First-principles data

Calculations on a surface Ti atom (bonded to 5 N, and to N of the adsorbate; 0.1 Å below the adsorbate-free surface's top heavy atom) beside intact adsorbed 1,2,4-triazole on bare TiN(100) (coverage 0.86 per nm²) with r2SCAN+rVV10 yield a shortest Ti-N bond distance of 2.08 angstrom, a largest bond length d(Ti–N) of 2.15 angstrom and a d(Ti–N_ads) of 2.24 angstrom.